DFT results

According to r2SCAN+rVV10, rock-salt thallous iodide has a formation energy of -0.70 eV/atom. Measurements on TlI (Cmcm) find a formation enthalpy of -123.8 kJ/mol (298 K).
At the r²SCAN level, β-Zn2P2O7 (space group C2/m) shows a formation energy of -2.18 eV/atom. When Zn2P2O7 (C2/c) is measured, the formation enthalpy is -600 kcal/mol, or -2.365 eV/atom (single crystal, 298.15 K).